r²SCAN on r²SCAN+rVV10 geometries run on clean Rh(111), surface Rh atom (bonded to 9 Rh, and to Cl of the adsorbate; level with the adsorbate-free surface's top heavy atom; one of 6 alike) beside intact adsorbed MoOCl4, coverage 1.01 per nm² (remark: at best metastable, as a reacted form is lower) finished: initial-state Bader charge of Rh (no core hole) = 0.07 e, Bader atomic charge q(Rh) in the core-hole final state, hole charge counted = -0.06 e, initial-state Rh 3d5/2 CLS range over like atoms (max − min) = 0.20 eV